Calculated properties

At the r2SCAN-D4//ωB97X-D3(BJ) level, the dissociation of an isolated YOF molecule into YF and O⁻ upon capture of a free electron (remark: not checked against measurements) shows a 0 K thermochemical limit for the reaction of 5.22 eV.
At the ωB97M-V//ωB97X-D3(BJ) level, the gas-phase ion-pair formation e⁻ + Ru(CO)(PH3) → Ru(PH3)⁻ + CO⁺ + e⁻ (remark: not checked against measurements; unsure, as CCSD(T) disagrees; a ground state's spin is unsure; spin-contaminated) shows a 0 K thermochemical limit for the reaction of 15.69 eV.
At the B2GP-PLYP-D3(BJ)//ωB97X-D3(BJ) level, the gas-phase dissociative ionization e⁻ + PH2(OiPr) → PH2⁺ + OiPr + 2 e⁻ (remark: not checked against measurements) shows a 0 K thermochemical limit for the reaction of 13.18 eV.
At the B2GP-PLYP-D3(BJ)//ωB97X-D3(BJ) level, the gas-phase dissociative electron attachment e⁻ + Hmmp → (CH3)2COH⁻ + CH2OMe (parent molecule: 1-methoxy-2-methyl-2-propanol) (remark: not checked against measurements) shows a 0 K thermochemical limit for the reaction of 3.54 eV.
According to PBE0-D3(BJ)//ωB97X-D3(BJ), the gas-phase electron-impact dissociative ionization CF3COOH + e⁻ → CF3CO2⁺ (weakly bound complex) + H + 2e⁻ (parent molecule: trifluoroacetic acid) has a 0 K thermochemical limit for the reaction of 12.27 eV.
At the ωB97M-V//ωB97X-D3(BJ) level, the gas-phase dissociative ionization e⁻ + GeH3(iBu) → GeH3⁺ + iBu + 2 e⁻ (remark: not checked against measurements) shows a 0 K thermochemical limit for the reaction of 11.09 eV.
According to PBE0-D3(BJ)//ωB97X-D3(BJ), the reaction MoOBr(g) + e⁻ → MoBr⁺(g) + O(g) + 2e⁻ (remark: not checked against measurements) has a 0 K thermochemical limit for the reaction of 13.98 eV.
According to PBE0-D3(BJ)//ωB97X-D3(BJ), the gas-phase dissociative electron attachment e⁻ + Rh(acac)(chd) → Rh(acac)⁻ + chd (acac: acetylacetonato, chd: 1,3-cyclohexadiene) (remark: not checked against measurements; a ground state's spin is unsure) has a 0 K thermochemical limit for the reaction of 2.56 eV.
At the ωB97M-V//ωB97X-D3(BJ) level, the gas-phase ion-pair formation e⁻ + TiF2(NMe2)2 → TiF2(NMe2)⁺ + NMe2⁻ + e⁻ (remark: not checked against measurements) shows a 0 K thermochemical limit for the reaction of 10.13 eV.
According to B2GP-PLYP-D3(BJ)//ωB97X-D3(BJ), the gas-phase ion-pair formation e⁻ + RhCl2(OH) → RhCl2⁺ + OH⁻ + e⁻ (remark: not checked against measurements; a ground state's spin is unsure) has a 0 K thermochemical limit for the reaction of 10.57 eV.
At the ωB97M-V//ωB97X-D3(BJ) level, the gas-phase EI fragmentation pathway AlCl(NiPr2) + e⁻ → Al(NiPr2) + Cl⁺ + 2e⁻ (remark: not checked against measurements) shows a 0 K thermochemical limit for the reaction of 16.17 eV.
According to B2GP-PLYP-D3(BJ)//ωB97X-D3(BJ), the gas-phase dissociative ionization e⁻ + AlMe(iPr) → AlMe + iPr⁺ + 2 e⁻ (remark: not checked against measurements) has a 0 K thermochemical limit for the reaction of 8.75 eV.
At the r2SCAN-D4//ωB97X-D3(BJ) level, e + Co(CO)(NO)(N2) → CO + Co(NO)(N2)+ + 2e (dissociative ionization, gas phase) (remark: not checked against measurements) shows a 0 K thermochemical limit for the reaction of 9.34 eV.
At the ωB97M-V//ωB97X-D3(BJ) level, the gas-phase dissociative electron attachment e⁻ + SiMe3F → SiMe2F + CH3⁻ (remark: not checked against measurements) shows a 0 K thermochemical limit for the reaction of 4.07 eV.
At the PBE0-D3(BJ)//ωB97X-D3(BJ) level, e + SnO(OH) → OH + SnO+ + 2e (dissociative ionization, gas phase) (remark: not checked against measurements) shows a 0 K thermochemical limit for the reaction of 11.42 eV.
At the B2GP-PLYP-D3(BJ)//ωB97X-D3(BJ) level, dissociative electron ionisation of isolated CoCl2(AsH3) (products: CoCl2, AsH3⁺, 2 e⁻) (remark: not checked against measurements) shows a 0 K thermochemical limit for the reaction of 10.21 eV.